{"formula": "dissociative electron attachment to gas-phase RuH2(PF3)3 forming PF3⁻ and RuH2(PF3)2", "xc": "B2GP-PLYP-D3(BJ)//ωB97X-D3(BJ)", "remark": "not checked against measurements", "thermodynamic threshold energy at 0 K [eV]": 2.34}
{"formula": "dissociative ionization of gas-phase SeO2Cl2 by electron impact to give SeOCl2⁺ + O + 2e⁻", "xc": "B2GP-PLYP-D3(BJ)//ωB97X-D3(BJ)", "remark": "not checked against measurements", "thermodynamic threshold energy at 0 K [eV]": 13.10}
{"formula": "the gas-phase ion-pair formation e⁻ + SiH(NMe2)2 → Si(NMe2)2⁺ + H⁻ + e⁻", "xc": "ωB97M-V//ωB97X-D3(BJ)", "remark": "not checked against measurements", "thermodynamic threshold energy at 0 K [eV]": 8.53}
{"formula": "gas-phase reaction e + Sn(OH) → Sn⁺ + OH + 2e", "xc": "CCSD(T)//ωB97X-D3(BJ)", "remark": "not checked against measurements", "thermodynamic threshold energy at 0 K [eV]": 10.85}